Simulation summary

ordered Zn0.5Cd0.5Se (space group Pmn2_1)
functional: vdW-DF-cx
volume per atom: 25.5 Å³/atom

M-type gadolinium tantalate (space group C2/c), vanadium replacing Ta, 1 in 4
functional: DFT (PBEsol)
substitution energy E_sub: 1.89 eV

PdCu19 intermetallic (space group P4/mmm)
functional: MACE-MPA-0 (machine-learned potential)
bulk modulus: 134 GPa

Ti2AgAl3 intermetallic (space group Cmmm), (010) facet, 12.4 Å film
functional: r2SCAN+SOC
work function φ: 4.18 eV